Simulation summary

amorphous In2O3, In atom (bonded to 5 O; 2.74 Å from the defect) at interstitial H (charge -1; as a hydroxyl; nearest metals In at 2.6 Å, In at 2.7 Å, In at 2.9 Å, In at 3.2 Å and In at 3.2 Å) by LAK on r2SCAN geometries (remark: such values missed their lab check, which had only other elements; a learned potential made the glass; metals trap two of the electrons, and in HSE06 such forms are almost never as stable as charge +1; includes a lasting rearrangement of the glass) -> C_Q(¹¹⁵In) -133 MHz
amorphous In-Zn oxide (In:Zn = 1:2), In atom (neighbours O at 2.14, 2.16, 2.20, 2.23 and 2.25 Å; H at 1.90 Å; nearest metal Zn at 3.00 Å; 1.9 Å from the defect) at an O vacancy holding one H (charge +1; as H on metal; the missing O was bonded to 2 In and 2 Zn; nearest metals Zn at 1.9 Å, In at 2.0 Å, Zn at 2.3 Å, In at 2.4 Å and Zn at 3.3 Å) by HSE06 on r2SCAN geometries (remark: such values missed their lab check, which had only other elements; a learned potential made the glass) -> C_Q(¹¹⁵In) -70 MHz, electric-field-gradient (EFG) asymmetry η 0.68
amorphous In-Ga-Zn oxide (In:Ga:Zn = 3:2:1), In atom (bonded to 4 O; to 6 O without the defect; 2.04 Å from the defect) at an O vacancy (charge 0; the missing O was bonded to 2 In and 2 Ga; nearest metals Ga at 1.7 Å, Ga at 1.8 Å, In at 2.0 Å, In at 2.4 Å and In at 3.5 Å) by r²SCAN (remark: such values missed their lab check, which had only other elements; a learned potential made the glass; includes a lasting rearrangement of the glass; the sign means little, as η is near 1) -> C_Q(¹¹⁵In) -302 MHz, electric-field-gradient (EFG) asymmetry η 0.93
amorphous oxide with a metal composition of In:Ga:Zn = 10:1:1, In atom (bonded to 6 O; 2.76 Å from the defect) at interstitial H (charge -1; as a hydroxyl; nearest metals In at 2.7 Å, In at 2.8 Å, Zn at 2.9 Å, In at 3.2 Å and In at 3.3 Å) by LAK on r2SCAN geometries (remark: such values missed their lab check, which had only other elements; a learned potential made the glass; it may ionize in a larger cell; metals trap two of the electrons, and in HSE06 such forms are almost never as stable as charge +1) -> C_Q(¹¹⁵In) 252 MHz
amorphous oxide with a metal composition of In:Ga:Zn = 4:1:1, In atom (bonded to 6 O and 1 H; to 7 O without the defect; 2.14 Å from the defect) at an O vacancy holding one H (charge -1; as H on metal; the missing O was bonded to 3 In and 1 Zn; nearest metals In at 1.9 Å, Zn at 2.2 Å, In at 2.3 Å, In at 2.5 Å and Ga at 3.2 Å) by LAK on r2SCAN geometries (remark: such values missed their lab check, which had only other elements; a learned potential made the glass; it may ionize in a larger cell; metals trap two of the electrons, and in HSE06 such forms are almost never as stable as charge +1) -> C_Q(¹¹⁵In) -221 MHz
amorphous oxide with a metal composition of In:Ga:Zn = 2:1:3, In atom (bonded to 6 O at 2.06 to 2.63 Å), non-defective cell, melt-quench realization 3 by r²SCAN (remark: such values missed their lab check, which had only other elements; a learned potential made the glass; the sign means little, as η is near 1) -> C_Q(¹¹⁵In) 323 MHz, electric-field-gradient (EFG) asymmetry η 0.95
In-Zn-O in the amorphous phase (In:Zn at. ratio 2:1), In atom (bonded to 6 O; to 5 O without the defect; 2.61 Å from the defect) at an O vacancy holding two H (charge 0; as two H on metals; the missing O was bonded to 4 In; nearest metals In at 1.7 Å, In at 2.4 Å, In at 2.4 Å, In at 2.8 Å and Zn at 3.7 Å) by r²SCAN (remark: such values missed their lab check, which had only other elements; a learned potential made the glass; includes a lasting rearrangement of the glass) -> C_Q(¹¹⁵In) 361 MHz, electric-field-gradient (EFG) asymmetry η 0.58
In-Zn-O in the amorphous phase (In:Zn at. ratio 1:1), In atom (bonded to 5 O; 2.93 Å from the defect) at interstitial H (charge -1; as a hydroxyl; nearest metals Zn at 2.5 Å, Zn at 2.6 Å, Zn at 2.7 Å, In at 2.9 Å and Zn at 3.2 Å) by LAK on r2SCAN geometries (remark: such values missed their lab check, which had only other elements; a learned potential made the glass; it may ionize in a larger cell; metals trap two of the electrons, and in HSE06 such forms are almost never as stable as charge +1) -> C_Q(¹¹⁵In) 299 MHz
In-Ga-O in the amorphous phase (In:Ga at. ratio 2:1), In atom (bonded to 6 O; 2.93 Å from the defect) at interstitial H (charge -1; as H on metal; nearest metals In at 1.7 Å, In at 2.7 Å, In at 2.9 Å, In at 3.3 Å and In at 3.4 Å) by LAK on r2SCAN geometries (remark: such values missed their lab check, which had only other elements; a learned potential made the glass; usually not the lowest form at this charge; includes a lasting rearrangement of the glass) -> C_Q(¹¹⁵In) 127 MHz
low-density a-InGaZnO4 model with ρ = 4.75 g·cm⁻³, In atom (bonded to 6 O; to 5 O without the defect; 2.99 Å from the defect) at interstitial H (charge -1; as a hydroxyl; nearest metals Zn at 2.6 Å, Zn at 2.7 Å, In at 3.0 Å, Ga at 3.5 Å and In at 3.8 Å) by LAK on r2SCAN geometries (remark: such values missed their lab check, which had only other elements; a learned potential made the glass; the structure isn't a minimum in HSE06; metals trap two of the electrons, and in HSE06 such forms are almost never as stable as charge +1; includes a lasting rearrangement of the glass) -> C_Q(¹¹⁵In) -287 MHz
amorphous In-Ga-Zn oxide (In:Ga:Zn = 3:1:1), In atom (bonded to 5 O; to 6 O without the defect; 2.94 Å from the defect) at an O vacancy holding two H (charge +2; as one H on metal and a hydroxyl; the missing O was bonded to 2 In and 1 Ga; nearest metals Ga at 1.7 Å, In at 2.3 Å, In at 2.9 Å, In at 3.3 Å and Zn at 3.4 Å) by r²SCAN (remark: such values missed their lab check, which had only other elements; a learned potential made the glass; includes a lasting rearrangement of the glass; the sign means little, as η is near 1) -> C_Q(¹¹⁵In) 184 MHz, electric-field-gradient (EFG) asymmetry η 0.93
amorphous oxide with a metal composition of In:Ga:Zn = 1:3:6, In atom (bonded to 5 O at 2.11 to 2.21 Å), non-defective cell, melt-quench realization 8 by r²SCAN (remark: such values missed their lab check, which had only other elements; a learned potential made the glass) -> C_Q(¹¹⁵In) 219 MHz, electric-field-gradient (EFG) asymmetry η 0.69
amorphous In-Ga-Zn oxide (In:Ga:Zn = 2:3:1), In atom (bonded to 5 O; to 4 O without the defect; 2.59 Å from the defect) at interstitial H (charge +1; as a hydroxyl; nearest metals Ga at 2.3 Å, Zn at 2.5 Å, In at 2.6 Å, Ga at 3.0 Å and In at 3.2 Å) by LAK on r2SCAN geometries (remark: such values missed their lab check, which had only other elements; a learned potential made the glass) -> C_Q(¹¹⁵In) -214 MHz
In-Zn-O in the amorphous phase (In:Zn at. ratio 5:1), In atom (bonded to 5 O at 2.11 to 2.21 Å), non-defective cell, melt-quench realization 7 by HSE06 on r2SCAN geometries (remark: such values missed their lab check, which had only other elements; a learned potential made the glass) -> C_Q(¹¹⁵In) -137 MHz
In-Zn-O in the amorphous phase (In:Zn at. ratio 1:5), In atom (bonded to 4 O; 3.35 Å from the defect) at an O vacancy holding one H (charge +1; as H on metal; the missing O was bonded to 2 In and 1 Zn; nearest metals Zn at 2.0 Å, In at 2.1 Å, In at 2.5 Å, Zn at 2.8 Å and Zn at 3.2 Å) by HSE06 on r2SCAN geometries (remark: such values missed their lab check, which had only other elements; a learned potential made the glass) -> C_Q(¹¹⁵In) 211 MHz
In-Ga-O in the amorphous phase (In:Ga at. ratio 3:1), In atom (bonded to 6 O at 2.13 to 2.33 Å) (the higher in coupling of 2 such), non-defective cell, melt-quench realization 6 by r²SCAN (remark: such values missed their lab check, which had only other elements; a learned potential made the glass) -> C_Q(¹¹⁵In) -104 MHz, electric-field-gradient (EFG) asymmetry η 0.45
amorphous In-Ga-Zn oxide (In:Ga:Zn = 1:2:1), In atom (bonded to 5 O at 2.05 to 2.46 Å), defect-free, quenched sample 5 by HSE06 on r2SCAN geometries (remark: such values missed their lab check, which had only other elements; a learned potential made the glass) -> C_Q(¹¹⁵In) 350 MHz
amorphous oxide with a metal composition of In:Ga:Zn = 3:1:2, In atom (bonded to 6 O; 2.73 Å from the defect) at interstitial H (charge +1; as a hydroxyl; nearest metals In at 2.5 Å, Ga at 2.5 Å, In at 2.6 Å, In at 2.7 Å and Zn at 2.8 Å) by HSE06 on r2SCAN geometries (remark: such values missed their lab check, which had only other elements; a learned potential made the glass) -> C_Q(¹¹⁵In) 182 MHz
In-Ga-O in the amorphous phase (In:Ga at. ratio 1:1), In atom (bonded to 6 O; to 7 O without the defect; 2.26 Å from the defect) at an O vacancy holding one H (charge +1; as H on metal; the missing O was bonded to 2 In and 2 Ga; nearest metals Ga at 1.6 Å, In at 2.2 Å, In at 2.3 Å, Ga at 2.6 Å and Ga at 3.6 Å) by LAK on r2SCAN geometries (remark: such values missed their lab check, which had only other elements; a learned potential made the glass) -> C_Q(¹¹⁵In) -93 MHz
amorphous In-Ga-Zn oxide (In:Ga:Zn = 5:1:6), In atom (bonded to 5 O; 3.52 Å from the defect) at interstitial H (charge -1; as H on metal; nearest metals Zn at 1.6 Å, In at 2.0 Å, In at 3.3 Å, In at 3.3 Å and Zn at 3.4 Å) by r²SCAN (remark: such values missed their lab check, which had only other elements; a learned potential made the glass; usually not the lowest form at this charge) -> C_Q(¹¹⁵In) 236 MHz, electric-field-gradient (EFG) asymmetry η 0.81
amorphous In-Ga oxide (In:Ga = 1:5), In atom (with a share of the trapped electrons; neighbours O at 2.07, 2.18, 2.23 and 2.50 Å; nearest metal Ga at 2.60 Å; 3.67 Å from the defect) at interstitial H (charge -1; as a hydroxyl; nearest metals Ga at 2.6 Å, In at 2.7 Å, Ga at 2.8 Å, Ga at 2.9 Å and Ga at 3.2 Å) by r²SCAN (remark: such values missed their lab check, which had only other elements; a learned potential made the glass; metals trap two of the electrons, and in HSE06 such forms are almost never as stable as charge +1; includes a lasting rearrangement of the glass) -> C_Q(¹¹⁵In) -403 MHz, electric-field-gradient (EFG) asymmetry η 0.21
In-Ga-O in the amorphous phase (In:Ga at. ratio 1:2), In atom (bonded to 6 O; to 5 O without the defect; 2.58 Å from the defect) at interstitial H (charge +1; as a hydroxyl; nearest metals Ga at 2.4 Å, In at 2.6 Å, In at 2.7 Å, In at 3.0 Å and Ga at 3.1 Å) by LAK on r2SCAN geometries (remark: such values missed their lab check, which had only other elements; a learned potential made the glass) -> C_Q(¹¹⁵In) 178 MHz